## Zr4PdCu3 (space group Pmm2)
DFT-r2SCAN results
ρλ product along the least favorable axis: 51.2 ×10⁻¹⁶ Ω m²

## Sc2Co5SnSi2 (space group P4/mbm)
DFT-r2SCAN results
ρλ product along the least favorable axis: 44.4 ×10⁻¹⁶ Ω m²
transport spin polarisation: 55 %

## MnEr2C4 (space group P-1, triclinic)
DFT-r2SCAN results
ρλ product along the least favorable axis: 45.2 ×10⁻¹⁶ Ω m²

## Nb4InAlC2 (space group P-6m2)
DFT-r2SCAN results
ρλ product along the least favorable axis: 36.3 ×10⁻¹⁶ Ω m²

## AgAu<sub>5</sub>Zn<sub>4</sub> (space group P4/mmm, tetragonal)
DFT-r2SCAN results
ρλ product along the least favorable axis: 12.0 ×10⁻¹⁶ Ω m²

## Pd<sub>6</sub>Pt<sub>2</sub>Al (space group P4<sub>2</sub>/mnm, tetragonal)
DFT-r2SCAN results
ρλ product along the least favorable axis: 9.96 ×10⁻¹⁶ Ω m²

## Ba6MgAl (space group I4/mmm)
DFT-r2SCAN results
ρλ product along the least favorable axis: 261 ×10⁻¹⁶ Ω m²

## Ba6Rh2PdAg (space group R3)
DFT-r2SCAN results
ρλ product along the least favorable axis: 43.9 ×10⁻¹⁶ Ω m²

## CeRuSi<sub>3</sub> (space group I4mm, tetragonal)
DFT-r2SCAN results
ρλ product along the least favorable axis: 25.8 ×10⁻¹⁶ Ω m²

## YFe<sub>4</sub>B<sub>4</sub> (space group P4<sub>2</sub>/n, tetragonal)
DFT-r2SCAN results
ρλ product along the least favorable axis: 49.7 ×10⁻¹⁶ Ω m²

## NiPtSn<sub>2</sub> (space group P-3m1, trigonal)
DFT-r2SCAN results
ρλ product along the least favorable axis: 18.0 ×10⁻¹⁶ Ω m²

## LaZr2Rh2 (space group I4/mmm)
DFT-r2SCAN results
ρλ product along the least favorable axis: 24.7 ×10⁻¹⁶ Ω m²